Simulation summary

We ran LDA on In$_\text{Al}$ in Al$_{2}$ZrSc$_{9}$ (space group P4/mmm) (substituted fraction x = 1/4) and found that its density of states within about 0.4 eV of the Fermi level is 1.355 states/eV per atom.
When W$_\text{V}$ in V$_{2}$ZrO$_{7}$ (space group Pa$\bar{3}$) (substituted fraction x = 1/8) is calculated with r²SCAN, the lattice constant a is 8.957 Å, the mean distance from the doped site to its 4 nearest neighbours is 1.779 Å and the change in volume per atom is 1.001 %.
We ran HSE06+D3(BJ) on v$_\text{Hf}^{×}$ (site 1 of 5) in HfSeTe (space group P1) (supercell size: 30 atoms, reference: pure elements) (remark: doubtful: it includes the strain energy of another functional's geometry) and found that its defect formation energy is 5.8 eV.
When Mo$_{4}$W$_{3}$Ta (space group Pmmm) is calculated with r²SCAN, the lattice constant a is 3.174 Å, the lattice constant b is 4.489 Å and the lattice constant c is 8.969 Å.
When NiTi$_{2}$As (space group P2$_{1}$/m) is calculated with LDA, the density of states within about 0.2 eV of the Fermi level is 0.894 states/eV per atom.
When Ta$_\text{Ni}^{×}$ (12-fold site) in Ni$_{7}$TaAs$_{2}$ (space group I4/mmm) (50-atom host supercell) is calculated with HSE06, the density of states within about 0.4 eV of the Fermi level is 0.432 states/eV per atom.
When the (0001) face of AlPd$_{6}$La$_{2}$ (space group R$\bar{3}$m) (11.6 Å slab) is calculated with PBEsol, the density of states within about 0.2 eV of the Fermi level is 0.341 states/eV per atom.
As measured, GeS2 (phase not stated) has a band gap of 3.4 eV. When GeS$_{2}$ (space group Fdd2) is calculated with N12-SX, the theoretical band gap is 3.7 eV.